When the niobium cobalt silicide Nb4CoSi (P4/mcc) (r2SCAN structure) is calculated with r2SCAN + SOC, the ballistic conductance per area (across the (001) plane) is 0.511 ×10¹⁵ S/m², the ballistic conductance per area (across the (100) plane) is 0.408 ×10¹⁵ S/m², the ballistic conductance per area (across the (110) plane) is 0.413 ×10¹⁵ S/m², the ballistic conductance per area (across the (101) plane) is 0.480 ×10¹⁵ S/m² and the ballistic conductance per area (across the (111) plane) is 0.466 ×10¹⁵ S/m².
We ran scalar-relativistic CCSD(T) on a pair of neutral Al and Sb atoms in vacuum (lowest electronic state found, relative to the separate atoms) (remark: not checked against measurements) and found that its interaction energy (0.6 Å apart) is 736.9 eV, its interaction energy (0.7 Å apart) is 457.2 eV, its interaction energy (0.8 Å apart) is 280.7 eV, its interaction energy (0.9 Å apart) is 173.0 eV, its interaction energy (1 Å apart) is 109.4 eV and its interaction energy (1.1 Å apart) is 71.28 eV.
When an O atom (bonded to 3 In and 1 Ga at 1.88 to 2.22 Å) in a-InGaZnO (In:Ga:Zn = 1:2:1) (defect-free, quenched sample 4) is calculated with LAK on r2SCAN geometries (remark: such values missed their lab check; a learned potential made the glass; the sign means little, as η is near 1), the quadrupole coupling C_Q of ¹⁷O is -2.08 MHz.
When the C_O–Si_Hf pair in monoclinic hafnium dioxide (P2_1/c) (charge +3, spin 1/2, on the O site with 3 Hf at a mean 2.08 Å, about C1 symmetry, nucleus: Hf with 7 O at 2.04 to 2.42 Å, 3.2 Å from the atom with the most spin) is calculated with HSE06 (remark: the isotropic part lacks core polarization), the isotropic ¹⁷⁷Hf hyperfine coupling a is 41.9 MHz and the axial ¹⁷⁷Hf hyperfine coupling b (A∥ = a + 2b) is 2.72 MHz.
When the Σ73 (981)[-111] symmetric tilt grain boundary in bcc W is calculated with r²SCAN (remark: this method missed its lab check), the grain boundary energy is 1.942 J/m² and the excess volume per area is 0.15 Å.
When Ge-Si bond breaking by HF(aq) in SiGe modeled as a Ge(SiH3)2(OH)-SiH3 cluster (3 further explicit waters, etchant at 1 mol/L, direct path with no adduct) is calculated with LC-ωPBE-D3(BJ)/SMD//B3LYP-D4 (remark: this method missed its lab check), the Gibbs energy of the reactant complex relative to the separated reactants (25 °C) is 16.3 kJ/mol, the Gibbs energy of the transition state relative to the separated reactants (Ge-F forms, Ge-Si breaks and 2 H transfers, 25 °C) is 169.2 kJ/mol and the Gibbs energy of the product complex relative to the separated reactants (25 °C) is 0.2 kJ/mol.
When methylsilane adsorbed on (2×1)-reconstructed Si0.5Ge0.5(100) with each dimer atom capped by one H (1.22 nm² cell) is calculated with r2SCAN+rVV10 (remark: not checked against measurements; one random arrangement of the alloy), the molecular adsorption energy (negative if bound) is -0.25 eV.
When a Be_Ga center in ZnInGaO4 (IGZO) (R3m) (ordered model, charge -1) is calculated with HSE06 (remark: its small supercell probably lowers the symmetry), the distance from Be to O (the nearest O) is 1.61 Å, the stretching force constant between Be and O (the nearest O) is 6.8 eV/Å², the distance from Be to O (the 2nd nearest O) is 1.75 Å, the stretching force constant between Be and O (the 2nd nearest O) is 0.1 eV/Å², the distance from Be to O (the 3rd to 4th nearest O) is 1.76 Å and the stretching force constant between Be and O (the 3rd to 4th nearest O) is -0.2 eV/Å².
When polar orthorhombic (Pca21) ZrO2 with uncompensated vacancies on 1.56% of the O sites ((111) film at +2% biaxial strain, Zr32O63 cell, single domain, axis 1 the long one and 3 along the polarization as counted from fluorite) is calculated with r²SCAN (remark: not checked against measurements), the elastic constant C11 is 274 GPa, the elastic constant C22 is 359 GPa, the elastic constant C33 is 354 GPa, the elastic constant C23 is 108 GPa, the elastic constant C13 is 69 GPa and the elastic constant C12 is 94 GPa.
We ran r2SCAN+rVV10 on a free-standing Hf0.5Zr0.5O2 slab (parent phase: polar orthorhombic Pca21, orientation: (101), cation layers: 8) (polar axis c, Hf and Zr in alternate planes, with 3 × (O replaced by NH) on each face per 37 Å² cell) (remark: not checked against measurements; includes the effect of the field from its faces' net charge; it may have no barrier to the lower form; only metastable) and found that its excess energy per surface area (mean of both faces, relative to the crystal and free NH3 and H2O at 0 K) is 3.711 J/m², its energy relative to the bulk monoclinic (P21/c) phase and free NH3 and H2O at 0 K is 1104.2 meV per cation, its energy change from the bare film (per O replaced by NH, taking up NH3 and giving off H2O, negative if favorable) is 1.152 eV and its energy above the lowest structure found for this film is 76 meV per cation.
When Ge on Al's site in wurtzite AlN (P63mc) (charge 0, spin 1/2, about Cs symmetry) is calculated with PBEsol on HSE06 geometries (remark: this charge is never the stable one), the net spin on all the Al atoms is 0.21 electrons, the net spin on all the Ge atoms is 0.23 electrons and the net spin on all the N atoms is 0.56 electrons.
When a Mg_i center in tetragonal barium titanium oxide (P4mm) is calculated with r2SCAN with HSE06 band edges + a hydrogenic model with r2SCAN's band mass (remark: the perfect host is probably unstable at 0 K; a lower state may be missing; the host's gap is unsure), the transition level above valence band (+2/+1) is 3.30 eV, the transition level below conduction band (+2/+1) is 0.00 eV, the transition level above valence band (+1/0) is 3.31 eV and the transition level below conduction band (+1/0) is 0.00 eV.